Calculated properties

Compound, Symmetry, Case, Method, Remark, Result
monoclinic VZrHfS6, "Cm, no. 8", "freestanding sheet, 1L", HSE06+D3(BJ), doubtful: it includes the strain energy of another functional's geometry, heat of formation -1.45 eV per atom
monoclinic CdCa2I6, "C2/m, no. 12", "freestanding sheet, 1L", HISS, -, calculated minimum direct energy gap 4.309 eV
indium vanadate-I, -, "Hf(V) defect (site 1 of 2), 1 of 4 replaced", DFT (r2SCAN), doubtful: it relaxed to a cell whose proportions differ from the given one's by over 8%, substitutional energy 0.08 eV
trigonal Al2Mo3NbC2, "P3m1, no. 156", "Sn(Al) defect (next to 6 Al, 3 Mo and 3 Nb), 1 of 8 replaced", DFT (r2SCAN), -, a-axis lattice constant 3.051 Å; unit cell dimension c 13.61 Å; avg. dopant–NN distance (12 neighbors) 2.956 Å; relative variation of the volume per atom 1.162 %